DFT results

Task: estimate the HSE06 (partly with r2SCAN force constants) + T-matrix and Boltzmann transport result for Ta replacing C (TaC) in 3C-SiC (space group F-43m) (charge state +1, off-center Ta, free-carrier scattering neglected, defect concentration 1×10²⁰ cm⁻³, 300 K, RTA) (remark: the same calculation in r2SCAN missed its lab check on dopants that give free carriers; the defect's scattering is probably a little low; may not be converged in the phonon mesh; from a small supercell, whose images affect the defect strongly).
Answer: frequency below which phonons contribute 50% of κL 1.9 THz and phonon mean free path at 50% cumulative thermal conductivity 880 nm